Cd₃Se₂Te in #44; HSE06@PBE; calculated minimum vertical band gap: 1.110 eV